crystal	case	functional	remark	result
amorphous indium-zinc oxide (1:3 In:Zn)	O atom (bonded to 1 In and 3 Zn; 3.28 Å from the defect) at an O vacancy (charge 0; the missing O was bonded to 2 In and 2 Zn; nearest metals Zn at 1.6 Å, In at 2.0 Å, Zn at 2.2 Å, In at 2.6 Å and Zn at 2.7 Å)	LAK on r2SCAN geometries	such values missed their lab check; a learned potential made the glass; it may ionize in a larger cell; the sign means little, as η is near 1	quadrupole coupling C_Q of ¹⁷O 2.19 MHz
non-crystalline In–Ga–Zn oxide with [In]:[Ga]:[Zn] = 4:2:3	O atom (bonded to 4 In; 2.54 Å from the defect) at interstitial H (charge -1; as H on metal; nearest metals Zn at 1.7 Å, In at 2.0 Å, Ga at 2.5 Å, Zn at 3.0 Å and In at 3.1 Å)	r2SCAN	such values missed their lab check; a learned potential made the glass; usually not the lowest form at this charge; includes a lasting rearrangement of the glass	quadrupole coupling C_Q of ¹⁷O 2.04 MHz; field-gradient asymmetry η 0.74
InGaZnO4 in a low-density amorphous state at 5.53 g/cm³	O atom (bonded to 2 Ga and 1 Zn at 1.83 to 1.95 Å), defect-free, quenched sample 5	r2SCAN with semicore states	such values missed their lab check; a learned potential made the glass	quadrupole coupling C_Q of ¹⁷O 4.93 MHz
non-crystalline In–Ga–Zn oxide with [In]:[Ga]:[Zn] = 2:2:1	O atom (bonded to 1 In and 2 Ga; 3.96 Å from the defect) at interstitial H (charge -1; as H on metal; nearest metals In at 1.7 Å, In at 3.1 Å, In at 3.2 Å, Ga at 3.4 Å and Ga at 3.5 Å)	HSE06 on r2SCAN geometries	such values missed their lab check; a learned potential made the glass; usually not the lowest form at this charge; includes a lasting rearrangement of the glass; the sign means little, as η is near 1	quadrupole coupling C_Q of ¹⁷O -4.37 MHz
amorphous Ga-Zn oxide (Ga:Zn = 2:1)	O atom (bonded to 1 Ga and 3 Zn at 1.87 to 2.26 Å), defect-free, quenched sample 1	r2SCAN with semicore states	such values missed their lab check; a learned potential made the glass	quadrupole coupling C_Q of ¹⁷O -2.71 MHz
amorphous indium-gallium oxide (1:1 In:Ga)	O atom (bonded to 1 In and 2 Ga; 3.33 Å from the defect) at interstitial H (charge -1; as a hydroxyl; nearest metals Ga at 2.5 Å, In at 2.6 Å, Ga at 2.8 Å, In at 3.2 Å and In at 3.3 Å)	HSE06 on r2SCAN geometries	such values missed their lab check; a learned potential made the glass; metals trap two of the electrons, and in HSE06 such forms are almost never as stable as charge +1	quadrupole coupling C_Q of ¹⁷O 4.61 MHz
non-crystalline In–Ga–Zn oxide with [In]:[Ga]:[Zn] = 10:1:1	O atom (bonded to 3 In; 2.99 Å from the defect) at an O vacancy (charge +2; the missing O was bonded to 3 In; nearest metals In at 1.7 Å, In at 2.3 Å, In at 2.4 Å, In at 3.1 Å and In at 3.3 Å)	r2SCAN	such values missed their lab check; a learned potential made the glass; includes a lasting rearrangement of the glass	quadrupole coupling C_Q of ¹⁷O 3.67 MHz; field-gradient asymmetry η 0.88
non-crystalline In–Ga–Zn oxide with [In]:[Ga]:[Zn] = 2:1:3	O atom (bonded to 1 Ga and 2 Zn at 1.77 to 1.97 Å), defect-free, quenched sample 2	LAK on r2SCAN geometries	such values missed their lab check; a learned potential made the glass	quadrupole coupling C_Q of ¹⁷O 4.30 MHz
non-crystalline In–Ga–Zn oxide with [In]:[Ga]:[Zn] = 1:1:4	O atom (bonded to 1 In, 1 Ga and 2 Zn; to 1 Ga and 2 Zn without the defect; 2.56 Å from the defect) at an O vacancy (charge +2; the missing O was bonded to 1 In, 1 Ga and 1 Zn; nearest metals Ga at 1.9 Å, In at 2.1 Å, Zn at 2.3 Å, Zn at 3.2 Å and Zn at 3.3 Å)	LAK on r2SCAN geometries	such values missed their lab check; a learned potential made the glass; includes a lasting rearrangement of the glass	quadrupole coupling C_Q of ¹⁷O 3.56 MHz
non-crystalline In–Ga–Zn oxide with [In]:[Ga]:[Zn] = 2:1:2	O atom (bonded to 1 In, 1 Ga and 1 Zn; 3.01 Å from the defect) at an O vacancy (charge 0; the missing O was bonded to 1 In, 1 Ga and 1 Zn; nearest metals Ga at 1.5 Å, Zn at 1.6 Å, In at 2.2 Å, Zn at 3.3 Å and Zn at 3.4 Å)	LAK on r2SCAN geometries	such values missed their lab check; a learned potential made the glass	quadrupole coupling C_Q of ¹⁷O 4.38 MHz
amorphous indium-zinc oxide (5:1 In:Zn)	O atom (bonded to 3 In; 3.71 Å from the defect) at an O vacancy (charge +2; the missing O was bonded to 3 In and 1 Zn; nearest metals Zn at 2.5 Å, In at 2.6 Å, In at 2.7 Å, In at 2.7 Å and In at 3.0 Å)	r2SCAN	such values missed their lab check; a learned potential made the glass	quadrupole coupling C_Q of ¹⁷O 6.17 MHz; field-gradient asymmetry η 0.52
amorphous gallium-zinc oxide (1:2 Ga:Zn)	O atom (neighbours Ga at 1.85 Å (which has 4 O), Zn at 1.98 Å (4 O), Zn at 2.00 Å (4 O), Zn at 2.31 Å (4 O); 3.37 Å from the defect) at an O vacancy holding one H (charge +1; as H on metal; the missing O was bonded to 2 Ga and 1 Zn; nearest metals Ga at 1.8 Å, Zn at 1.9 Å, Zn at 2.5 Å, Ga at 3.2 Å and Zn at 3.6 Å)	HSE06 on r2SCAN geometries	such values missed their lab check; a learned potential made the glass; includes a lasting rearrangement of the glass	quadrupole coupling C_Q of ¹⁷O 2.88 MHz; field-gradient asymmetry η 0.18
amorphous Ga-Zn oxide (Ga:Zn = 1:5)	O atom (bonded to 4 Zn; 3.24 Å from the defect) at interstitial H (charge -1; as a hydroxyl; nearest metals Zn at 2.5 Å, Zn at 2.5 Å, Zn at 2.6 Å, Zn at 2.6 Å and Zn at 3.1 Å)	r2SCAN	such values missed their lab check; a learned potential made the glass; metals trap two of the electrons, and in HSE06 such forms are almost never as stable as charge +1; includes a lasting rearrangement of the glass	quadrupole coupling C_Q of ¹⁷O 1.66 MHz; field-gradient asymmetry η 0.61
amorphous gallium-zinc oxide (5:1 Ga:Zn)	O atom (bonded to 2 Ga and 1 Zn; 3.76 Å from the defect) at an O vacancy (charge +2; the missing O was bonded to 2 Ga and 2 Zn; nearest metals Ga at 2.2 Å, Ga at 2.4 Å, Zn at 2.5 Å, Zn at 2.7 Å and Ga at 3.0 Å)	r2SCAN	such values missed their lab check; a learned potential made the glass; includes a lasting rearrangement of the glass	quadrupole coupling C_Q of ¹⁷O 5.34 MHz; field-gradient asymmetry η 0.27
amorphous In-Ga-Zn oxide (In:Ga:Zn = 1:3:2)	O atom (bonded to 1 In and 2 Ga at 1.79 to 2.30 Å), defect-free, quenched sample 7	LAK on r2SCAN geometries	such values missed their lab check; a learned potential made the glass	quadrupole coupling C_Q of ¹⁷O 5.41 MHz
non-crystalline In–Ga–Zn oxide with [In]:[Ga]:[Zn] = 5:1:3	O atom (bonded to 2 In and 2 Zn; 2.90 Å from the defect) at an O vacancy holding one H (charge -1; as H on metal; the missing O was bonded to 2 In, 1 Ga and 1 Zn; nearest metals In at 1.8 Å, In at 1.9 Å, In at 2.7 Å, In at 3.3 Å and Ga at 3.6 Å)	HSE06 on r2SCAN geometries	such values missed their lab check; a learned potential made the glass; it may ionize in a larger cell; metals trap two of the electrons, and in HSE06 such forms are almost never as stable as charge +1	quadrupole coupling C_Q of ¹⁷O -1.87 MHz
amorphous indium-gallium oxide (1:5 In:Ga)	O atom (bonded to 1 In and 2 Ga; 2.50 Å from the defect) at an O vacancy holding one H (charge -1; as H on metal; the missing O was bonded to 1 In and 3 Ga; nearest metals Ga at 1.5 Å, Ga at 2.1 Å, Ga at 2.1 Å, In at 2.3 Å and In at 3.5 Å)	LAK on r2SCAN geometries	such values missed their lab check; a learned potential made the glass; metals trap two of the electrons, and in HSE06 such forms are almost never as stable as charge +1	quadrupole coupling C_Q of ¹⁷O 3.22 MHz
non-crystalline In2O3	O atom (bonded to 4 In; 3.85 Å from the defect) at interstitial H (charge +1; as a hydroxyl; nearest metals In at 2.9 Å, In at 2.9 Å, In at 2.9 Å, In at 3.1 Å and In at 3.1 Å)	HSE06 on r2SCAN geometries	such values missed their lab check; a learned potential made the glass	quadrupole coupling C_Q of ¹⁷O 2.32 MHz
non-crystalline In–Ga–Zn oxide with [In]:[Ga]:[Zn] = 3:1:1	O atom (bonded to 3 In at 2.02 to 2.09 Å), defect-free, quenched sample 4	HSE06 on r2SCAN geometries	such values missed their lab check; a learned potential made the glass	quadrupole coupling C_Q of ¹⁷O 4.39 MHz
non-crystalline In–Ga–Zn oxide with [In]:[Ga]:[Zn] = 2:3:1	O atom (bonded to 1 In, 2 Ga and 1 Zn; 2.68 Å from the defect) at interstitial H (charge -1; as a hydroxyl; nearest metals Zn at 2.5 Å, Ga at 2.6 Å, In at 2.8 Å, In at 2.9 Å and In at 3.0 Å)	LAK on r2SCAN geometries	such values missed their lab check; a learned potential made the glass; metals trap two of the electrons, and in HSE06 such forms are almost never as stable as charge +1; includes a lasting rearrangement of the glass	quadrupole coupling C_Q of ¹⁷O -1.98 MHz
non-crystalline In–Ga–Zn oxide with [In]:[Ga]:[Zn] = 1:1:2	O atom (bonded to 1 Ga and 3 Zn; 3.89 Å from the defect) at interstitial H (charge +1; as a hydroxyl; nearest metals Zn at 2.6 Å, In at 2.6 Å, In at 2.8 Å, Zn at 2.8 Å and Ga at 3.0 Å)	r2SCAN	such values missed their lab check; a learned potential made the glass	quadrupole coupling C_Q of ¹⁷O 1.83 MHz; field-gradient asymmetry η 0.70
non-crystalline In–Ga–Zn oxide with [In]:[Ga]:[Zn] = 3:1:2	O atom (bonded to 2 In and 2 Zn; 3.54 Å from the defect) at an O vacancy (charge +2; the missing O was bonded to 3 In; nearest metals In at 2.1 Å, In at 2.2 Å, In at 2.6 Å, In at 2.7 Å and Zn at 3.6 Å)	r2SCAN	such values missed their lab check; a learned potential made the glass	quadrupole coupling C_Q of ¹⁷O -2.00 MHz; field-gradient asymmetry η 0.79
non-crystalline In–Ga–Zn oxide with [In]:[Ga]:[Zn] = 2:1:1	O atom (bonded to 1 Ga and 2 Zn; 3.82 Å from the defect) at an O vacancy (charge +2; the missing O was bonded to 3 In; nearest metals In at 2.2 Å, In at 2.5 Å, Ga at 2.7 Å, Zn at 2.7 Å and Zn at 2.8 Å)	r2SCAN	such values missed their lab check; a learned potential made the glass; includes a lasting rearrangement of the glass	quadrupole coupling C_Q of ¹⁷O 4.78 MHz; field-gradient asymmetry η 0.65
amorphous indium-zinc oxide (2:1 In:Zn)	O atom (bonded to 3 In; 3.28 Å from the defect) at an O vacancy holding one H (charge +1; as H on metal; the missing O was bonded to 3 In; nearest metals In at 2.0 Å, In at 2.1 Å, In at 2.8 Å, In at 3.3 Å and In at 3.7 Å)	r2SCAN	such values missed their lab check; a learned potential made the glass	quadrupole coupling C_Q of ¹⁷O 4.22 MHz; field-gradient asymmetry η 0.70
non-crystalline Ga2O3	O atom (bonded to 3 Ga; 3.16 Å from the defect) at interstitial H (charge +1; as a hydroxyl; nearest metals Ga at 2.4 Å, Ga at 2.5 Å, Ga at 2.8 Å, Ga at 3.3 Å and Ga at 3.3 Å)	HSE06 on r2SCAN geometries	such values missed their lab check; a learned potential made the glass; includes a lasting rearrangement of the glass	quadrupole coupling C_Q of ¹⁷O 5.10 MHz
amorphous In-Ga-Zn oxide (In:Ga:Zn = 1:2:1)	O atom (of a hydroxyl; neighbours Ga at 1.87 Å (which has 4 O), Zn at 1.98 Å (4 O); H at 0.987 Å; 0.99 Å from the defect) at interstitial H (charge +1; as a hydroxyl; nearest metals Zn at 2.4 Å, Ga at 2.4 Å, In at 2.4 Å, Ga at 2.8 Å and In at 2.8 Å)	r2SCAN	such values missed their lab check; a learned potential made the glass	quadrupole coupling C_Q of ¹⁷O -4.88 MHz; field-gradient asymmetry η 0.74
non-crystalline In–Ga–Zn oxide with [In]:[Ga]:[Zn] = 1:3:6	O atom (bonded to 1 Ga and 2 Zn; 3.81 Å from the defect) at an O vacancy holding one H (charge +1; as H on metal; the missing O was bonded to 1 In, 1 Ga and 2 Zn; nearest metals Ga at 1.9 Å, Zn at 2.0 Å, Zn at 2.4 Å, In at 2.8 Å and Zn at 3.6 Å)	r2SCAN	such values missed their lab check; a learned potential made the glass	quadrupole coupling C_Q of ¹⁷O 5.53 MHz; field-gradient asymmetry η 0.29
non-crystalline In–Ga–Zn oxide with [In]:[Ga]:[Zn] = 3:2:1	O atom (bonded to 2 In and 1 Ga at 1.81 to 2.15 Å) (the lower in coupling of 2 such), defect-free, quenched sample 1	r2SCAN with semicore states	such values missed their lab check; a learned potential made the glass	quadrupole coupling C_Q of ¹⁷O 4.11 MHz
non-crystalline In–Ga–Zn oxide with [In]:[Ga]:[Zn] = 4:1:1	O atom (bonded to 3 In; 3.29 Å from the defect) at interstitial H (charge -1; as a hydroxyl; nearest metals Zn at 2.3 Å, In at 2.5 Å, In at 2.6 Å, In at 2.6 Å and In at 2.8 Å)	LAK on r2SCAN geometries	such values missed their lab check; a learned potential made the glass; it may ionize in a larger cell; metals trap two of the electrons, and in HSE06 such forms are almost never as stable as charge +1	quadrupole coupling C_Q of ¹⁷O 4.08 MHz
amorphous indium-gallium oxide (3:1 In:Ga)	O atom (bonded to 3 In and 1 Ga at 2.06 to 2.22 Å), defect-free, quenched sample 2	r2SCAN	such values missed their lab check; a learned potential made the glass	quadrupole coupling C_Q of ¹⁷O -2.78 MHz; field-gradient asymmetry η 0.66